DFT results

| compound | space group | observed | functional | result |
|---|---|---|---|---|
| Pb4HfNbTi2O12 | Amm2 | - | DFT-PBEsol | density 8.786 g/cm³; mean distance to the nearest neighbour 2.034 Å; lattice constant a 7.974 Å; lattice constant b 8.014 Å; lattice constant c 8.209 Å; mean distance from Hf to its 6 nearest neighbours 2.077 Å |
| Cd3ZnSe2S2 | Pmm2 | - | DFT-PBE | density 4.949 g/cm³; mean distance to the nearest neighbour 2.510 Å; lattice constant a 4.173 Å; lattice constant b 8.436 Å; lattice constant c 5.954 Å; mean distance from Se to its 4 nearest neighbours 2.615 Å |
| LuCuAuIn | F-43m | - | DFT-PBEsol | density 12.42 g/cm³; mean distance to the nearest neighbour 2.880 Å; lattice constant a 6.652 Å; mean distance from Au to its 8 nearest neighbours 2.880 Å; mean distance from Cu to its 8 nearest neighbours 2.880 Å |
| Ga3Al2PAs4 | Cm | - | DFT-PBE | density 4.274 g/cm³; mean distance to the nearest neighbour 2.445 Å; lattice constant a 13.35 Å; lattice constant b 4.030 Å; lattice constant c 9.857 Å; β of the conventional cell 119.5 ° |
| MgIn3Pt4Zn4 | Pmm2 | - | DFT-PBEsol | density 11.85 g/cm³; mean distance to the nearest neighbour 2.678 Å; lattice constant a 5.027 Å; lattice constant b 5.454 Å; lattice constant c 7.209 Å; mean distance from Mg to its 16 nearest neighbours 3.063 Å |
| Ga4Al4P3N5 | I-42m | - | DFT (LDA) | density 4.210 g/cm³; mean distance to the nearest neighbour 2.016 Å; lattice constant a 4.812 Å; lattice constant c 18.73 Å; mean distance from P to its 4 nearest neighbours 2.251 Å; mean distance from N to its 4 nearest neighbours 1.970 Å |
| ZrTi3SO7 | Cm | - | DFT-PBEsol | density 4.032 g/cm³; mean distance to the nearest neighbour 1.918 Å; lattice constant a 10.65 Å; lattice constant b 3.986 Å; lattice constant c 7.952 Å; β of the conventional cell 112.5 ° |
| Zn4Se2TeS | I-42m | - | DFT (r2SCAN) | density 5.176 g/cm³; mean distance to the nearest neighbour 2.413 Å; lattice constant a 5.711 Å; lattice constant c 11.39 Å; mean distance from Te to its 4 nearest neighbours 2.611 Å; mean distance from S to its 4 nearest neighbours 2.351 Å |
| Na3Sc3Ag6As4P2 | P321 | - | DFT-PBE | density 5.711 g/cm³; mean distance to the nearest neighbour 2.695 Å; lattice constant a 6.903 Å; lattice constant c 8.544 Å; mean distance from As to its 9 nearest neighbours 2.845 Å; mean distance from P to its 9 nearest neighbours 2.848 Å |
| ScAlN2 | P3m1 | - | DFT-PBE | density 3.310 g/cm³; mean distance to the nearest neighbour 1.969 Å; lattice constant a 3.316 Å; lattice constant c 15.80 Å; mean distance from Sc to its 4 nearest neighbours 2.066 Å |
| Al3InP2AsSb | Pmm2 | - | DFT-PBEsol | density 3.893 g/cm³; mean distance to the nearest neighbour 2.452 Å; lattice constant a 4.085 Å; lattice constant b 8.192 Å; lattice constant c 5.792 Å; mean distance from In to its 4 nearest neighbours 2.590 Å |
| Ca4SiI3Br | P-43m | - | DFT (LDA) | density 3.172 g/cm³; mean distance to the nearest neighbour 2.965 Å; lattice constant a 6.978 Å; mean distance from Br to its 4 nearest neighbours 3.194 Å; mean distance from I to its 4 nearest neighbours 3.083 Å |
| TaPb2SiGe4 | P-42m | - | DFT-PBE | density 6.753 g/cm³; mean distance to the nearest neighbour 2.543 Å; lattice constant a 6.153 Å; lattice constant c 5.936 Å; mean distance from Pb to its 4 nearest neighbours 2.787 Å; mean distance from Ta to its 4 nearest neighbours 2.552 Å |
| ZnIn2Te4 (zinc indium telluride) | I-42m | ZnIn2Te4 (defect chalcopyrite, I-4): density = 5.83 g/cm³ | DFT (r2SCAN) | density 5.541 g/cm³; mean distance to the nearest neighbour 2.712 Å; lattice constant a 6.243 Å; lattice constant c 12.39 Å; mean distance from Te to its 3 nearest neighbours 2.768 Å |
| cristobalite-type germanium dioxide | P4_12_12 | a = 4.99, c = 7.06 Å (α-cristobalite type); GeO2 (phase not stated): density = 4.28 g/cm³ | DFT-PBE | density 3.664 g/cm³; mean distance to the nearest neighbour 1.765 Å; lattice constant a 5.096 Å; lattice constant c 7.305 Å; mean distance from Ge to its 4 nearest neighbours 1.767 Å |
| InAlGaN3 | Cm | - | DFT-PBE | density 5.543 g/cm³; mean distance to the nearest neighbour 1.966 Å; lattice constant a 12.22 Å; lattice constant b 3.289 Å; lattice constant c 7.824 Å; β of the conventional cell 104.9 ° |